Relaxed structures from a DFT study of interstitial H near the interface of amorphous HfO2 on monolayer WSe2

They can include metastable forms and reference structures, such as a clean host or a free molecule. Learned potentials proposed many of the starting structures, and made any amorphous part.

A periodic cell (H9Hf50O104Se32W16, net moment 1 μB), relaxed in r2SCAN+rVV10:
211
Lattice="13.1978 0 0 0 11.4296 0 0 0 20.1295" pbc="T T T"
Se 5.351 0.654 1.524
Se 8.674 6.369 1.543
Se 8.673 0.616 1.579
Se 11.977 0.629 1.602
Se 3.672 3.437 1.62
Se 0.41 3.466 1.607
Se 6.992 3.467 1.556
Se 10.341 3.47 1.575
Se 2.043 6.335 1.622
Se 5.308 6.34 1.562
Se 11.994 6.308 1.639
Se 0.4 9.187 1.615
Se 7.03 9.235 1.575
Se 10.339 9.218 1.604
Se 3.658 9.255 1.643
Se 2.046 0.59 1.653
W 8.675 2.533 3.218
W 7.015 5.409 3.191
W 10.302 5.376 3.241
W 5.348 8.267 3.211
W 8.678 8.26 3.236
W 6.966 11.156 3.244
W 2.031 2.505 3.293
W 5.353 2.482 3.257
W 11.956 2.523 3.276
W 0.412 5.362 3.29
W 3.69 5.371 3.251
W 2.032 8.236 3.288
W 11.959 8.232 3.282
W 0.375 11.076 3.304
W 10.333 11.111 3.267
W 3.787 11.161 3.295
Se 5.364 6.353 4.84
Se 8.655 0.643 4.908
Se 3.692 3.467 4.918
Se 7.035 3.5 4.859
Se 10.286 3.487 4.913
Se 2.051 6.326 4.932
Se 8.644 6.342 4.879
Se 11.935 6.318 4.945
Se 3.727 9.203 4.925
Se 7.003 9.212 4.884
Se 10.3 9.2 4.938
Se 2.063 0.595 4.96
Se 11.944 0.634 4.965
Se 5.43 0.678 5.033
Se 0.39 3.472 4.961
Se 0.397 9.174 4.967
H 2.966 5.745 7.001
H 5.9 6.618 7.027
O 5.444 3.459 7.282
H 8.488 7.099 7.282
H 0.376 0.369 7.495
O 3.552 6.042 7.712
O 0.117 10.879 7.676
O 0.955 2.112 7.78
O 10.992 2.535 7.845
O 6.178 6.294 7.9
Hf 5.993 1.721 8.039
O 8.399 7.768 7.978
O 2.9 9.385 8.087
O 4.051 0.985 8.258
O 8.002 1.371 8.466
O 13.113 5.067 8.504
O 1.045 7.711 8.497
Hf 12.705 3.187 8.633
Hf 5.018 4.707 8.744
O 11.931 8.687 8.876
O 6.049 11.161 8.944
O 10.68 6.427 9.022
Hf 3.006 7.557 9.025
Hf 2.423 1.898 9.063
Hf 0.659 9.69 9.083
Hf 4.097 10.479 9.243
O 3.228 3.765 9.25
Hf 10.012 8.299 9.282
O 5.046 8.537 9.297
Hf 9.934 2.038 9.365
Hf 12.735 6.742 9.522
Hf 6.842 7.498 9.46
O 8.782 3.773 9.613
O 5.84 2.891 9.702
O 9.893 11.242 9.742
O 2.092 11.369 9.665
O 8.114 9.221 9.855
Hf 7.823 11.251 9.887
O 6.473 5.489 10.199
O 4.041 6.09 10.21
O 11.775 1.381 10.282
O 0.869 2.969 10.255
O 11.315 3.687 10.352
O 2.32 9.048 10.515
Hf 9.922 5.218 10.593
O 1.589 6.304 10.588
O 8.781 7.047 10.714
O 13.12 10.663 10.892
Hf 7.299 3.346 11.018
Hf 2.313 4.479 10.973
O 8.38 1.475 11.107
O 3.076 1.807 11.129
O 13.117 8.111 11.139
O 10.488 9.001 11.192
O 4.274 10.744 11.344
O 11.584 6.119 11.382
Hf 11.213 11.124 11.351
O 6.371 7.858 11.572
O 7.058 10.515 11.694
Hf 1.778 11.212 11.727
Hf 12.631 2.723 11.814
Hf 5.21 6.085 11.879
O 8.868 4.367 12.128
Hf 1.726 7.846 12.056
Hf 8.436 8.755 12.055
O 6.302 1.941 12.321
Hf 4.421 1.271 12.447
O 0.859 4.321 12.393
O 3.742 4.671 12.361
O 6.328 4.471 12.526
O 3.796 7.83 12.468
Hf 11.702 7.7 12.618
Hf 5.264 9.374 12.6
O 0.77 1.326 12.675
O 11.265 1.283 12.735
O 9.36 10.687 12.861
O 1.405 9.645 13.046
Hf 7.648 0.544 13.126
O 2.975 0.199 13.389
O 11.807 3.757 13.388
O 9.76 8.065 13.474
O 11.894 9.651 13.523
O 0.453 7.219 13.572
O 5.613 11.301 13.628
O 7.127 8.924 13.71
O 8.556 2.275 13.822
Hf 7.842 4.253 13.926
O 3.722 2.514 13.972
O 5.202 6.329 14.048
O 7.993 6.255 14.086
Hf 10.539 2.428 14.243
Hf 0.08 5.123 14.159
O 11.482 6.252 14.168
Hf 1.912 1.603 14.449
Hf 4.272 4.399 14.428
O 2.634 5.623 14.579
O 4.753 9.019 14.637
Hf 10.232 10.058 14.727
Hf 0.402 9.567 14.832
O 0.737 3.213 14.851
O 6.229 3.918 15.081
Hf 6.622 7.529 15.098
O 7.72 11.338 15.114
O 9.602 4.292 15.166
Hf 9.771 6.506 15.154
Hf 3.434 7.326 15.246
O 10.239 0.657 15.272
O 1.245 11.305 15.396
Hf 5.641 10.719 15.57
O 1.874 8.553 15.756
O 10.086 8.384 15.897
O 11.963 10.277 15.946
O 11.513 2.608 16.078
O 13.15 5.22 16.22
O 7.932 6.768 16.437
O 5.136 7.088 16.391
O 2.281 2.087 16.482
O 4.191 3.988 16.523
O 6.066 1.126 16.64
O 6.684 9.311 16.592
O 4.008 11.055 16.805
Hf 8.317 0.771 16.929
O 8.116 2.855 16.878
Hf 0.247 3.189 16.889
Hf 11.412 0.552 17.099
Hf 6.173 3.386 17.061
O 10.276 5.883 17.124
O 2.88 6.63 17.065
O 12.652 7.942 17.105
O 9.656 10.587 17.144
Hf 10.078 3.718 17.249
Hf 1.969 0.139 17.393
O 0.089 1.169 17.562
Hf 10.802 8.887 17.727
O 9.981 1.676 17.949
Hf 1.573 7.999 17.851
Hf 12.369 6.014 17.969
Hf 3.2 3.122 18.101
O 6.377 5.128 18.051
O 11.874 4.023 18.191
Hf 4.665 6.497 18.226
Hf 8.066 6.395 18.327
O 1.344 9.955 18.285
Hf 5.086 0.499 18.439
O 1.391 3.76 18.371
O 7.332 0.031 18.518
O 5.208 2.58 18.646
O 8.883 8.303 18.587
Hf 7.084 9.417 18.57
O 11.746 10.508 18.642
O 3.108 1.116 18.777
O 8.987 4.578 18.905
O 0.796 6.558 18.924
O 6.409 7.494 18.889
O 3.519 8.095 18.918
H 12.693 10.381 18.853
O 3.579 4.984 19.131
O 5.266 10.068 19.122
O 11.265 7.43 19.153
H 4.011 8.914 19.18
H 2.659 5.293 19.268
H 8.522 3.989 19.519
H 10.601 7.261 19.828

A periodic cell (H9Hf50O104Se32W16, charge -1), relaxed in r2SCAN+rVV10:
211
Lattice="13.1978 0 0 0 11.4296 0 0 0 20.1295" pbc="T T T"
Se 5.319 0.682 1.388
Se 5.287 6.384 1.541
Se 8.646 6.377 1.505
Se 8.636 0.612 1.593
Se 11.961 0.646 1.581
Se 0.4 3.474 1.596
Se 3.677 3.45 1.634
Se 6.957 3.483 1.556
Se 10.316 3.474 1.561
Se 2.023 6.347 1.605
Se 11.966 6.308 1.625
Se 0.387 9.2 1.599
Se 10.329 9.224 1.575
Se 3.636 9.302 1.648
Se 7.028 9.289 1.579
Se 2.047 0.598 1.663
W 5.342 2.388 3.25
W 8.654 2.548 3.205
W 3.686 5.423 3.239
W 10.267 5.387 3.219
W 6.985 5.457 3.171
W 8.697 8.249 3.211
W 5.331 8.297 3.198
W 6.827 11.248 3.237
W 2.014 2.522 3.288
W 11.939 2.536 3.264
W 0.397 5.369 3.277
W 2 8.246 3.275
W 11.94 8.243 3.264
W 0.345 11.081 3.289
W 10.341 11.099 3.25
W 3.861 11.229 3.284
Se 7.001 3.521 4.826
Se 5.35 6.397 4.835
Se 7.005 9.258 4.844
Se 2.065 0.597 4.934
Se 8.628 0.637 4.873
Se 3.7 3.486 4.891
Se 10.26 3.499 4.897
Se 2.034 6.34 4.925
Se 11.911 6.324 4.921
Se 8.621 6.353 4.871
Se 3.708 9.245 4.905
Se 10.29 9.203 4.923
Se 11.927 0.648 4.958
Se 0.374 3.483 4.953
Se 0.375 9.182 4.953
Se 5.421 0.709 5.159
H 2.965 5.833 7.001
H 5.9 6.605 7.029
O 5.44 3.452 7.281
H 8.47 7.108 7.267
H 0.378 0.366 7.498
O 3.556 6.102 7.722
O 0.129 10.885 7.73
O 0.956 2.096 7.777
O 10.987 2.502 7.838
O 6.173 6.285 7.907
Hf 5.976 1.702 8.011
O 8.395 7.753 7.989
O 2.816 9.403 8.204
O 4.035 0.974 8.305
O 7.98 1.36 8.47
O 13.102 5.057 8.494
O 1.05 7.681 8.547
Hf 12.701 3.18 8.608
Hf 5.008 4.694 8.737
O 11.942 8.653 8.9
O 6.037 11.142 8.942
O 10.682 6.406 9.038
Hf 2.404 1.9 9.083
Hf 3.003 7.526 9.096
Hf 0.666 9.666 9.102
O 3.172 3.806 9.16
Hf 9.917 2.023 9.349
Hf 10.013 8.275 9.286
O 5.016 8.533 9.326
Hf 4.086 10.491 9.285
Hf 12.742 6.708 9.55
Hf 6.834 7.481 9.467
O 8.768 3.748 9.615
O 5.828 2.897 9.695
O 9.866 11.217 9.721
O 2.103 11.41 9.81
O 8.107 9.205 9.866
Hf 7.801 11.238 9.887
O 0.834 2.924 10.238
O 6.491 5.477 10.215
O 4.078 6.072 10.225
O 11.738 1.338 10.303
O 11.302 3.648 10.329
Hf 9.917 5.187 10.593
O 1.63 6.245 10.612
O 2.258 9.054 10.635
O 8.78 7.029 10.711
O 13.053 10.58 10.924
Hf 7.275 3.334 11.017
Hf 2.361 4.369 10.998
O 8.36 1.455 11.115
O 3.173 2.123 11.136
O 13.123 8.035 11.186
O 10.488 8.979 11.2
Hf 11.158 11.097 11.341
O 11.572 6.065 11.404
O 4.297 10.768 11.359
O 6.382 7.854 11.582
O 7.05 10.504 11.706
Hf 12.625 2.642 11.802
Hf 1.69 10.989 11.826
Hf 5.228 6.081 11.902
O 8.848 4.365 12.126
Hf 1.73 7.739 12.123
Hf 8.429 8.73 12.051
O 6.269 1.921 12.32
Hf 4.375 1.279 12.422
O 0.861 4.232 12.378
O 3.75 4.698 12.393
O 6.316 4.446 12.55
O 3.818 7.819 12.485
O 0.754 1.242 12.65
Hf 11.702 7.653 12.636
Hf 5.279 9.375 12.629
O 11.261 1.213 12.782
O 9.361 10.682 12.849
Hf 7.615 0.54 13.128
O 1.346 9.49 13.175
O 11.748 3.716 13.328
O 2.939 0.154 13.357
O 9.752 8.038 13.463
O 0.439 7.063 13.571
O 11.903 9.547 13.64
O 7.147 8.923 13.714
O 5.598 11.3 13.656
O 8.552 2.27 13.817
Hf 7.851 4.255 13.937
O 3.684 2.474 13.988
Hf 0.017 5.038 14.095
O 5.237 6.327 14.082
O 7.985 6.257 14.095
O 11.441 6.21 14.172
Hf 10.526 2.394 14.257
Hf 1.869 1.531 14.447
Hf 4.297 4.356 14.424
O 2.701 5.591 14.611
O 4.798 9.004 14.662
Hf 10.222 10.082 14.697
O 0.67 3.12 14.807
O 6.249 3.9 15.092
Hf 6.643 7.545 15.133
Hf 0.319 9.423 15.057
O 7.716 11.347 15.124
O 9.601 4.306 15.188
Hf 9.748 6.537 15.15
O 10.174 0.66 15.347
Hf 3.499 7.284 15.276
O 1.195 11.248 15.438
Hf 5.638 10.728 15.602
O 2.015 8.569 15.781
O 9.995 8.452 15.882
O 11.87 10.32 16.011
O 11.508 2.605 16.081
O 0.018 5.194 16.129
O 5.185 7.098 16.442
O 2.253 2.088 16.471
O 4.213 3.963 16.521
O 7.947 6.742 16.466
O 6.715 9.332 16.613
O 6.074 1.141 16.658
O 12.784 8.022 16.777
O 3.998 11.079 16.812
Hf 8.301 0.803 16.943
O 8.125 2.872 16.878
Hf 0.265 3.182 16.87
Hf 6.186 3.409 17.087
O 10.34 5.979 17.106
O 2.937 6.589 17.104
Hf 11.394 0.583 17.176
Hf 10.096 3.746 17.25
O 9.617 10.65 17.319
Hf 1.977 0.155 17.399
O 0.079 1.193 17.601
Hf 10.738 8.952 17.702
Hf 12.401 6.081 17.777
Hf 1.684 8.026 17.844
O 9.983 1.75 17.99
Hf 3.207 3.137 18.099
O 11.914 4.106 18.124
O 6.4 5.143 18.09
O 1.41 3.822 18.325
Hf 4.71 6.501 18.277
O 1.335 9.966 18.273
Hf 8.093 6.431 18.38
Hf 5.096 0.524 18.482
O 7.303 0.076 18.551
O 8.896 8.332 18.562
Hf 7.104 9.459 18.605
O 5.213 2.605 18.654
O 11.784 10.491 18.665
O 3.103 1.148 18.778
H 12.742 10.356 18.826
O 9.027 4.607 18.887
O 0.725 6.681 18.867
O 6.443 7.522 18.919
O 3.559 8.119 18.93
O 11.363 7.5 19.047
O 5.253 10.057 19.081
O 3.629 4.968 19.156
H 4.074 8.944 19.166
H 2.72 5.273 19.345
H 8.6 4.021 19.531
H 11.946 7.742 19.779

A periodic cell (H9Hf50O104Se32W16, net moment 1 μB), relaxed in r2SCAN+rVV10:
211
Lattice="13.1978 0 0 0 11.4296 0 0 0 20.1295" pbc="T T T"
H 9.94 7.026 0.394
Se 8.834 6.475 1.375
Se 10.395 3.517 1.544
Se 2.089 0.665 1.634
Se 5.382 0.703 1.611
Se 8.729 0.686 1.552
Se 12.033 0.684 1.597
Se 0.465 3.528 1.591
Se 3.726 3.502 1.627
Se 7.044 3.545 1.563
Se 2.098 6.402 1.61
Se 5.375 6.379 1.581
Se 12.063 6.387 1.584
Se 0.466 9.256 1.599
Se 3.719 9.289 1.625
Se 7.065 9.287 1.551
Se 10.401 9.292 1.567
W 8.725 2.598 3.205
W 10.364 5.441 3.183
W 5.407 8.319 3.21
W 8.73 8.311 3.178
W 12.013 8.294 3.248
W 7.079 11.18 3.23
W 10.368 11.173 3.247
W 2.081 2.567 3.292
W 5.409 2.599 3.272
W 12.008 2.587 3.257
W 0.454 5.43 3.266
W 3.724 5.429 3.258
W 7.022 5.421 3.259
W 2.099 8.305 3.282
W 0.451 11.146 3.295
W 3.749 11.166 3.301
Se 8.706 6.397 4.826
Se 5.446 0.699 4.944
Se 8.72 0.706 4.899
Se 11.991 0.69 4.939
Se 0.431 3.543 4.946
Se 3.73 3.533 4.931
Se 7.097 3.536 4.898
Se 10.342 3.563 4.885
Se 2.078 6.39 4.924
Se 5.384 6.413 4.865
Se 11.974 6.381 4.909
Se 3.78 9.24 4.936
Se 10.344 9.247 4.898
Se 7.077 9.252 4.865
Se 2.094 0.667 4.974
Se 0.441 9.233 4.952
H 5.801 6.665 7.055
H 2.801 5.68 7.2
O 5.448 3.437 7.265
H 8.48 7.031 7.308
H 0.355 0.359 7.537
O 3.522 6.08 7.705
O 0.114 10.86 7.706
O 0.93 2.083 7.764
O 10.969 2.494 7.822
O 6.117 6.306 7.9
O 8.385 7.716 7.985
Hf 5.953 1.718 8.08
O 2.813 9.38 8.178
O 4.011 0.962 8.263
O 7.958 1.347 8.447
O 13.091 5.041 8.483
O 1.032 7.67 8.541
Hf 12.678 3.165 8.62
Hf 4.985 4.7 8.729
O 11.925 8.639 8.902
O 6.015 11.132 8.93
O 10.668 6.389 9.024
Hf 2.384 1.889 9.075
O 3.157 3.794 9.136
Hf 2.982 7.521 9.115
Hf 0.639 9.652 9.107
Hf 9.911 2.009 9.349
Hf 9.997 8.257 9.298
O 4.995 8.522 9.337
Hf 4.06 10.478 9.273
Hf 6.821 7.47 9.477
O 8.758 3.737 9.597
Hf 12.723 6.692 9.554
O 5.794 2.885 9.701
O 9.856 11.201 9.712
O 8.094 9.187 9.845
O 2.081 11.395 9.785
Hf 7.793 11.217 9.872
O 0.826 2.916 10.233
O 6.479 5.461 10.184
O 4.063 6.04 10.216
O 11.735 1.331 10.277
O 11.288 3.639 10.324
Hf 9.906 5.178 10.591
O 1.62 6.241 10.603
O 2.241 9.038 10.613
O 8.772 7.019 10.714
O 13.041 10.575 10.923
Hf 7.283 3.318 11.014
Hf 2.34 4.361 10.997
O 8.361 1.44 11.085
O 3.157 2.096 11.114
O 13.104 8.023 11.188
O 10.472 8.968 11.209
O 4.258 10.762 11.344
Hf 11.146 11.096 11.344
O 11.555 6.065 11.393
O 6.37 7.831 11.577
O 7.039 10.488 11.677
Hf 12.617 2.644 11.809
Hf 1.687 11.003 11.821
Hf 5.211 6.055 11.893
O 8.838 4.333 12.112
Hf 1.701 7.74 12.126
Hf 8.424 8.732 12.061
O 6.266 1.9 12.289
Hf 4.364 1.282 12.42
O 0.856 4.234 12.382
O 3.735 4.672 12.387
O 3.798 7.799 12.447
O 6.311 4.429 12.516
Hf 5.25 9.361 12.589
O 0.741 1.242 12.655
O 11.237 1.23 12.744
Hf 11.676 7.651 12.651
O 9.347 10.657 12.867
Hf 7.615 0.512 13.115
O 1.342 9.501 13.158
O 11.764 3.705 13.345
O 2.929 0.159 13.357
O 9.716 8.036 13.493
O 0.42 7.095 13.601
O 5.581 11.287 13.612
O 7.119 8.928 13.698
O 11.879 9.528 13.657
O 8.532 2.241 13.791
Hf 7.825 4.217 13.925
O 3.669 2.469 13.986
Hf 0.018 5.046 14.134
O 7.953 6.22 14.078
O 5.197 6.297 14.058
Hf 10.509 2.396 14.248
O 11.423 6.191 14.151
Hf 4.249 4.352 14.431
Hf 1.854 1.528 14.462
O 2.643 5.589 14.596
O 4.763 8.991 14.617
O 0.672 3.128 14.839
Hf 10.198 10.034 14.776
Hf 0.311 9.408 15.043
O 6.211 3.872 15.07
O 9.582 4.255 15.134
Hf 9.727 6.488 15.144
Hf 6.604 7.524 15.073
O 7.688 11.329 15.101
O 10.194 0.65 15.3
Hf 3.46 7.283 15.263
O 1.195 11.236 15.439
Hf 5.607 10.72 15.55
O 2.011 8.579 15.785
O 10.127 8.347 15.926
O 11.903 10.305 16.02
O 11.484 2.594 16.096
O 13.128 5.187 16.161
O 7.919 6.823 16.419
O 5.16 7.095 16.405
O 2.266 2.072 16.477
O 4.196 3.975 16.529
O 6.048 1.127 16.621
O 6.654 9.331 16.582
O 3.99 11.059 16.8
Hf 8.291 0.77 16.921
O 8.108 2.854 16.862
Hf 0.221 3.213 16.898
O 12.832 8.01 16.852
Hf 11.379 0.571 17.139
Hf 6.172 3.382 17.062
O 10.186 5.836 17.086
O 2.918 6.581 17.087
O 9.594 10.592 17.161
Hf 10.071 3.72 17.253
Hf 1.927 0.141 17.405
O 0.065 1.182 17.598
Hf 1.649 8.002 17.845
Hf 10.795 8.896 17.778
Hf 12.345 6.112 17.911
O 9.945 1.681 17.987
O 6.417 5.13 18.035
Hf 3.192 3.11 18.087
O 11.875 4.089 18.169
Hf 4.707 6.475 18.231
Hf 8.126 6.417 18.298
O 1.358 9.949 18.315
Hf 5.066 0.493 18.407
O 1.398 3.768 18.369
O 7.294 0.049 18.522
Hf 7.071 9.425 18.537
O 8.848 8.352 18.578
O 5.211 2.567 18.652
O 11.717 10.537 18.7
O 3.098 1.118 18.783
O 8.982 4.571 18.918
O 0.774 6.607 18.891
O 6.432 7.494 18.892
O 3.574 8.085 18.933
H 12.66 10.418 18.922
O 11.241 7.402 18.957
O 3.608 4.963 19.147
H 2.686 5.277 19.248
H 4.079 8.915 19.155
O 5.249 10.085 19.152
H 8.459 3.987 19.486

A periodic cell (H9Hf50O104Se32W16, charge +1), relaxed in r2SCAN+rVV10:
211
Lattice="13.1978 0 0 0 11.4296 0 0 0 20.1295" pbc="T T T"
Se 2.045 0.624 1.645
Se 8.695 0.638 1.574
Se 11.986 0.64 1.621
Se 5.346 0.658 1.618
Se 0.418 3.487 1.615
Se 3.679 3.464 1.622
Se 7.011 3.486 1.555
Se 10.354 3.488 1.581
Se 12.005 6.332 1.644
Se 2.048 6.361 1.63
Se 5.317 6.352 1.575
Se 8.683 6.378 1.564
Se 0.415 9.211 1.625
Se 7.041 9.24 1.578
Se 10.349 9.232 1.615
Se 3.677 9.251 1.633
W 8.683 2.549 3.225
W 7.018 5.404 3.201
W 5.362 8.284 3.221
W 8.679 8.278 3.246
W 7.039 11.139 3.248
W 2.045 2.527 3.302
W 11.966 2.543 3.285
W 5.368 2.568 3.265
W 0.416 5.383 3.297
W 3.69 5.386 3.26
W 10.322 5.391 3.25
W 2.062 8.267 3.297
W 11.973 8.251 3.292
W 0.41 11.105 3.314
W 3.711 11.127 3.308
W 10.326 11.129 3.277
Se 5.369 6.363 4.846
Se 5.406 0.673 4.947
Se 8.673 0.665 4.924
Se 3.699 3.494 4.936
Se 7.054 3.523 4.876
Se 10.298 3.504 4.924
Se 2.054 6.351 4.937
Se 8.654 6.352 4.879
Se 3.742 9.203 4.946
Se 7.016 9.222 4.9
Se 10.311 9.215 4.945
Se 2.061 0.628 4.985
Se 11.955 0.647 4.965
Se 0.399 3.494 4.968
Se 11.948 6.339 4.957
Se 0.412 9.197 4.976
H 5.857 6.641 7.036
H 2.849 5.622 7.142
O 5.462 3.447 7.281
H 8.487 7.053 7.305
H 0.363 0.36 7.519
O 3.541 6.021 7.687
O 0.111 10.863 7.672
O 0.944 2.101 7.771
O 10.986 2.521 7.84
O 6.147 6.302 7.897
O 8.395 7.745 7.977
Hf 5.98 1.729 8.094
O 2.915 9.372 8.065
O 4.041 0.977 8.247
O 7.989 1.365 8.463
O 13.113 5.059 8.477
O 1.044 7.702 8.487
Hf 12.697 3.182 8.63
Hf 5.008 4.708 8.742
O 11.926 8.671 8.868
O 6.04 11.154 8.949
O 10.677 6.412 9.015
Hf 3.006 7.553 9.015
Hf 2.411 1.889 9.059
Hf 0.643 9.675 9.09
O 3.215 3.762 9.228
Hf 4.087 10.47 9.24
Hf 10.008 8.284 9.284
O 5.043 8.53 9.299
Hf 9.932 2.03 9.367
Hf 12.735 6.727 9.513
Hf 6.837 7.492 9.464
O 8.777 3.766 9.612
O 5.816 2.885 9.723
O 9.889 11.236 9.739
O 2.085 11.359 9.661
O 8.111 9.21 9.848
Hf 7.822 11.239 9.886
O 0.861 2.961 10.247
O 6.468 5.477 10.189
O 4.038 6.08 10.204
O 11.765 1.376 10.289
O 11.315 3.683 10.342
O 2.324 9.032 10.494
Hf 9.922 5.211 10.592
O 1.581 6.287 10.581
O 8.782 7.037 10.717
O 13.116 10.659 10.891
Hf 7.303 3.345 11.025
Hf 2.311 4.464 10.972
O 8.377 1.469 11.103
O 3.072 1.812 11.12
O 13.119 8.109 11.123
O 10.486 8.993 11.189
O 4.263 10.741 11.34
O 11.587 6.115 11.374
Hf 11.207 11.116 11.355
O 6.372 7.849 11.569
O 7.058 10.508 11.689
Hf 1.775 11.212 11.726
Hf 12.627 2.715 11.815
Hf 5.204 6.078 11.876
Hf 1.726 7.835 12.043
O 8.868 4.356 12.128
Hf 8.435 8.747 12.056
O 6.301 1.94 12.322
Hf 4.418 1.273 12.442
O 0.858 4.308 12.391
O 3.74 4.664 12.358
O 6.33 4.471 12.526
O 3.794 7.822 12.455
Hf 11.704 7.696 12.609
Hf 5.258 9.369 12.589
O 0.768 1.323 12.672
O 11.265 1.274 12.743
O 9.36 10.683 12.857
O 1.411 9.638 13.035
Hf 7.646 0.541 13.12
O 2.972 0.201 13.384
O 11.801 3.753 13.385
O 9.763 8.066 13.475
O 11.895 9.65 13.513
O 0.454 7.209 13.556
O 5.609 11.298 13.614
O 7.122 8.923 13.706
O 8.553 2.271 13.824
Hf 7.842 4.25 13.93
O 3.722 2.513 13.971
O 5.197 6.326 14.041
O 7.995 6.253 14.079
Hf 10.537 2.422 14.245
Hf 0.077 5.118 14.155
O 11.481 6.251 14.164
Hf 1.911 1.606 14.447
Hf 4.268 4.398 14.428
O 2.631 5.62 14.579
O 4.745 9.016 14.626
Hf 10.236 10.053 14.72
Hf 0.404 9.575 14.819
O 0.732 3.211 14.853
O 6.226 3.923 15.084
Hf 6.614 7.522 15.084
O 7.711 11.33 15.107
O 9.602 4.292 15.168
Hf 9.771 6.507 15.15
Hf 3.424 7.327 15.243
O 10.22 0.653 15.283
O 1.247 11.306 15.393
Hf 5.637 10.716 15.551
O 1.86 8.551 15.755
O 10.085 8.385 15.898
O 11.963 10.281 15.938
O 11.51 2.603 16.08
O 13.145 5.219 16.22
O 7.925 6.771 16.428
O 5.13 7.087 16.384
O 2.279 2.085 16.483
O 4.188 3.986 16.526
O 6.059 1.129 16.623
O 6.672 9.309 16.586
O 4.007 11.049 16.8
Hf 8.317 0.771 16.917
O 8.112 2.855 16.881
Hf 0.242 3.188 16.89
Hf 11.406 0.547 17.103
Hf 6.168 3.381 17.059
O 10.266 5.888 17.129
O 2.874 6.633 17.065
O 12.645 7.943 17.117
Hf 10.075 3.716 17.248
O 9.65 10.583 17.16
Hf 1.958 0.138 17.392
O 0.086 1.165 17.565
Hf 10.796 8.882 17.731
Hf 1.564 7.999 17.851
O 9.977 1.677 17.952
Hf 12.364 6.014 17.968
Hf 3.196 3.118 18.098
O 6.372 5.125 18.053
O 11.87 4.023 18.194
Hf 4.66 6.496 18.216
Hf 8.058 6.391 18.311
O 1.342 9.954 18.294
Hf 5.078 0.491 18.408
O 1.388 3.751 18.377
O 7.324 0.033 18.506
Hf 7.083 9.416 18.549
O 8.877 8.298 18.598
O 11.751 10.5 18.643
O 5.208 2.565 18.651
O 3.105 1.109 18.777
H 12.702 10.37 18.835
O 8.983 4.581 18.91
O 0.792 6.556 18.93
O 6.402 7.496 18.888
O 3.52 8.095 18.924
O 3.573 4.985 19.134
O 5.273 10.081 19.148
H 2.649 5.293 19.248
O 11.257 7.425 19.166
H 4.018 8.916 19.167
H 8.498 3.983 19.497
H 10.557 7.242 19.801
